Crystal, Symmetry, Case, Theory, Result, measured
WSi2N4, "R3m, rhombohedral", -, r2SCAN+rVV10, formation energy -1.17 eV/atom, -
Mg3Ta4O12F2, P3, -, r2SCAN, net magnetic moment 0.00 μB/atom, -
Co3Ni4, I4/mmm, -, r2SCAN, shear modulus 104 GPa; Young's modulus 271 GPa, -
BaCdSe2, "Pnma, orthorhombic", -, LAK, volume 32.1 Å³/atom, -
PbVO3(OH), "P-1, triclinic", -, HSE06, theoretical least direct gap 3.76 eV, -
Ca5Zn12GaSb12, P-31m, (0001) surface, r2SCAN, surface energy 0.36 J/m2, -
CuMnCrO4, "Imma, orthorhombic", -, r2SCAN+U, theoretical band gap 0.00 eV, -
tetragonal tungsten disilicide, "I4/mmm, tetragonal", compare: mixture, BEEF-vdW, formation energy in BEEF-vdW -0.316 eV per atom; spread of the formation energy over BEEF-vdW's ensemble 0.271 eV per atom; spread of the energy above the mixture of its competing phases 88 meV per atom; share of the ensemble in which it lies below the mixture of its competing phases 88 %, formation enthalpy = -94.1 kJ/mol (298 K)